DFT results

CoCrO4 (Cmcm)
functional: r2SCAN meta-GGA
mass density: 4.17 g/cm^3
formation energy ΔE_cp relative to the most competing phases: 18 meV/atom
atomisation energy per atom: 4.91 eV atom⁻¹
experiment: CoCrO4 (phase not stated): density 4 g/cm³ (298 K)

MgCdSeS (P3m1, #156)
functional: Boltzmann equation in r2SCAN+rVV10
fractional contribution of intermode tunnelling to κ_ph at room temperature from the phonon Boltzmann equation in r2SCAN: 0.71 %
κ_L,max/κ_L,min at room temperature (r2SCAN, BTE): 1.45
minimum over directions of the lattice thermal conductivity κ_l at room temperature from r2SCAN Boltzmann transport: 6.96 W/m-K
mean relative spectral width of the phonon modes at room temperature from Boltzmann transport theory at the r²SCAN level: 1.49 %
r²SCAN+rVV10 κ_l,avg at room temperature: 9 W/m-K

chalcopyrite LiInTe2
functional: r2SCAN+rVV10
lattice contribution to the thermal conductivity at room temperature, maximized over direction (Boltzmann equation, r2SCAN functional): 5.25 W/m-K

AuCd3 (Pm-3m, #221)
functional: r2SCAN meta-GGA
magnetization M: 0.00 μ_B/atom

bcc Hf(211)
functional: r2SCAN meta-GGA
specific surface energy: 1.48 J m-2

CuHg2AlTe4 (I-4, #82), temperature: 600, bands: hse06, carriers: electrons, doping: 19
functional: phonons at Γ and the response to a field (r2SCAN+rVV10)
low-frequency dielectric constant used as input to AMSET: 16.9
effective polar optical phonon energy ħω_po: 12 meV

In3AlSb4(310) (P-43m, #215)
functional: r2SCAN+rVV10
remark: perhaps lowered by a distortion
specific surface energy: 0.50 J m-2

In3AlP4 (I-42m, #121), gap: HSE06, wavelength: 589, thickness: 500
functional: r2SCAN meta-GGA
computed Kane parameter E_p for the transition across the lowest direct bandgap: 8.97 eV

CuPt2Se4 (Fd-3m, #227)
functional: r2SCAN+rVV10
incompressibility: 97 GPa

ZnBe2Te3 (Cc, #9)
functional: Boltzmann equation in the hybrid HSE06
off-diagonal share of the lattice thermal conductivity at room temperature in an HSE06 BTE calculation: 1.00 %
anisotropy factor κ_lat(max)/κ_lat(min) at room temperature from the BTE with the HSE06 hybrid functional: 1.13
lattice contribution to the thermal conductivity at room temperature, minimized over direction (Boltzmann equation, HSE06 hybrid functional): 16.85 W/m-K
average phonon linewidth-to-frequency ratio at room temperature from the Boltzmann transport equation with HSE06: 0.50 %
HSE06 lattice thermal conductivity κ_lat at room temperature, averaged over x, y and z: 18.1 W/m-K

Tb2Co3Ge5 (Ibam, #72)
functional: GGA-PBEsol
remark: 4f moments left out; the magnetic order is undecided
magnetization M: 0.05 μ_B/atom

defect chalcopyrite ZnGa2Te4 (I-4, #82)
functional: r2SCAN meta-GGA
mass density: 5.51 g/cm^3
formation energy ΔE_cp relative to the most competing phases: -16 meV/atom
atomisation energy per atom: 2.79 eV atom⁻¹
experiment: density 5.67 g/cm³ (defect chalcopyrite, structure type marked uncertain)

Mg2Ag5Cd5 (C2/m, #12)
functional: r2SCAN meta-GGA
intrinsic (phonon-limited) resistivity along the easy transport direction at room temperature: 5.28 μΩ·cm

CrB-type NbB
functional: r2SCAN meta-GGA
magnetization M: 0.00 μ_B/atom

Cd17Tl2 (R-3m, #166)
functional: r2SCAN meta-GGA
mass density: 8.59 g/cm^3
formation energy ΔE_cp relative to the most competing phases: 36 meV/atom
atomisation energy per atom: 1.14 eV atom⁻¹
N(E_F): 0.32 per eV per atom

BeCdSn2As4 (I-42m, #121), temperature: 300, mass of: As, mass: 121.8
functional: Boltzmann equation in r2SCAN+rVV10, with As's mass set to 121.8
relative coherence contribution to the lattice thermal conductivity at room temperature (BTE, r2SCAN, one element's mass changed): 0.41 %
r2SCAN BTE 4ph share of heat-carrying phonon scattering at room temperature with mass substitution on one element: 10.6 %
Λ_50 at room temperature (phonon BTE, r2SCAN, mass of one element changed): 323.7 nm
κ_L along a at room temperature (BTE, r2SCAN, one element's mass modified): 14.09 W/m-K
phonon thermal conductivity along the b axis at room temperature from r²SCAN Boltzmann transport calculations with the mass of one atomic species modified: 14.09 W/m-K
κ_L along c at room temperature (r2SCAN BTE, mass of one atomic species changed): 11.95 W/m-K